{"compound": "Pd2AuAl", "space_group": "P4/mmm", "system": "Li atom occupying a Pd lattice site (LiPd), 1 of 16 replaced", "method": "r2SCAN", "unit cell dimension a [Å]": 2.936, "c-axis length [Å]": 7.009, "⟨d⟩ from the doped site to its 13 NNs [Å]": 2.839, "ΔV_atom/V_atom [%]": -0.062}
{"compound": "Sc3Te4", "space_group": "Cmmm", "system": "neutral Te-on-Sc antisite defect (TeSc) (site 2 of 2), 28 atoms per supercell", "method": "HSE06", "density of states within about 0.4 eV of the Fermi energy [states/eV per atom]": 0.191}
{"compound": "CuAgBiO4", "space_group": "P-1", "method": "PBEsol", "mass per unit volume [g/cc]": 8.569, "mean nearest-neighbour distance [Å]": 2.006, "unit cell dimension a [Å]": 5.873, "unit-cell edge length b [Å]": 5.877, "c-axis length [Å]": 6.391, "average nearest-neighbor distance around Cu (CN = 4) [Å]": 1.895}
{"compound": "Nb2Co7", "space_group": "C2/m", "system": "(001)-oriented surface, film thickness 17.5 Å", "method": "HSE03", "computed band gap [eV]": 0.00}
{"compound": "NbCo4Ag", "space_group": "F-43m", "system": "neutral Co-on-Ag antisite, 24-atom cell, from the pure elements", "method": "SevenNet-l3i5 (machine-learned potential)", "formation enthalpy [eV]": -0.39}
{"compound": "Fe2Pd6Cu", "space_group": "Fmmm", "system": "(100) surface, 3.9 Å film", "method": "HSE06", "work function Φ [eV]": 4.69}
{"compound": "Ba5Ge2Bi", "space_group": "I4/mcm", "system": "neutral Ba vacancy (8-fold site), 32-atom cell", "method": "HSE06", "density of states within about 0.4 eV of the Fermi energy [states/eV per atom]": 0.309}
{"compound": "KNaGdTaO5", "space_group": "P4/nmm", "system": "(100)-oriented surface, film thickness 8.5 Å", "method": "HISS", "highest spin moment of any atom [μ_B]": 6.950}
{"compound": "Mg6RhBi2", "space_group": "P-62m", "method": "HSE06", "computed band gap [eV]": 0.00}
{"compound": "ordered HfTa0.5Nb0.5O4", "space_group": "Cmm2", "system": "(010)-oriented surface, film thickness 10.2 Å", "method": "HSE06", "remark": "doubtful: it includes the strain energy of another functional's geometry", "surface formation energy [J/m^2]": 0.77}
{"compound": "TiV2WN2", "space_group": "Imm2", "system": "(100) surface, 5.9 Å film", "method": "r2SCAN", "mean nearest-neighbour distance [Å]": 1.942, "z_max − z_min of the slab's atomic positions [Å]": 4.443, "minimum distance between any two atoms [Å]": 1.849}
{"compound": "GaS2", "space_group": "P-1", "method": "HSE06+D3", "unit cell dimension a [Å]": 3.681, "unit-cell edge length b [Å]": 5.250, "c-axis length [Å]": 7.513, "mass per unit volume [g/cc]": 3.182, "mean nearest-neighbour distance [Å]": 2.205, "average interlayer spacing [Å]": 5.091}